Formula	Symmetry	System	Theory	Remark	Result
4H-SiC	-	B_i center, 4H polytype, charge +2, spin 1/2, about C3v symmetry, nucleus: C with 1 B at 1.67 Å and 4 Si at 1.94 to 2.02 Å, 1.67 Å from the atom with the most spin, mean of 3 alike	r²SCAN on HSE06 geometries	in a test radical the isotropic part was over 25% off the all-electron value	carbon-13 contact hyperfine coupling 8.46 MHz; ¹³C anisotropic hyperfine parameter b (A∥ = a + 2b) 4.38 MHz
C	Fd-3m	vacancy of C next to a vacancy of C, charge +1, spin 1/2, about Cs symmetry, nucleus: C with 4 C at 1.54 to 1.56 Å, 4.4 Å from the atom with the most spin	PBEsol on HSE06 geometries	may be spin-contaminated	carbon-13 contact hyperfine coupling -4.31 MHz; ¹³C anisotropic hyperfine parameter b (A∥ = a + 2b) -0.83 MHz; local spin population from Voronoi analysis -0.007 electrons